Within HSE06, orthorhombic BiRb₂F₅ in Cmcm is found to have a theoretical minimum vertical gap between the valence and conduction bands of 6.64 eV. Within VASP (tuned hybrid, single points), a hole polaron in corundum Al₂O₃ strained by +1% and 0% is found to have a polaron binding energy of 0.781 eV and a migration barrier of 0.299 eV. orthorhombic Ni₃YLa in Cmc2₁ was studied in r²SCAN, where its volume equals 18.1 Å³ per atom. A (001) slab of alpha-ZrNBr was studied in r2SCAN+rVV10, where its specific surface energy equals 0.12 J/m². Sc3IrGa3Ge2 in P-62m was studied in r²SCAN, where its total magnetic moment per atom equals 0.00 Bohr magnetons per atom. Within PBEsol against the same mixture, Ni7Cd2B7 in Cmcm (compare: mixture) is found to have an energy above the competing phase assemblage at the GGA-PBEsol level of 26 meV per atom. Within PBE, tetragonal ZrSrSb in I4/mmm is found to have a total magnetic moment per atom of 0.00 Bohr magnetons per atom. tetragonal YbCs₂I₂Br₂ in I4/mmm was studied in r2SCAN+rVV10, where its mass per unit volume equals 4.33 g/cc, its decomposition energy ΔE_d (compound minus competing phases) equals 92 meV per atom and its cohesive energy E_c equals 3.28 eV per atom. Within VASP (PBEsol with hybrid band edges), 20% WS₂-alloyed MoS₂:Nb (N_Nb = 10^20.05 cm⁻³, T_growth = 1100 °C, anion share = 0.9) (remark: an upper limit) is found to have a log₁₀ of the charge carried by compensating defects in e per cm³ of 12. Within PBEsol, L12 TiPt3 in Pm-3m is found to have a total magnetic moment per atom of 0.00 Bohr magnetons per atom. orthorhombic Li₂GeO₃ in Cmc2₁ was studied in PBE0, where its total magnetic moment per atom equals 0.00 Bohr magnetons per atom. sodium-doped SnS with a dopant concentration of 10^19 cm⁻³, annealed at 275 °C after growth at 500 °C, an anion share of 1 and a hydrogen partial pressure of 10^−2.5 bar was studied in HSE (33% exact exchange) defect energies in mass action (remark: hydrogen from H2 or its compound with the anion, whichever gives it the lower chemical potential), where its log₁₀ of the free-hole density n_h in cm⁻³ equals 19.25, its log₁₀ of the charge carried by compensating defects in e per cm³ equals 14.06, its decimal logarithm of the solubility in atoms per cubic centimetre equals 19.77 and its supersaturation Δμ equals -0.213 eV.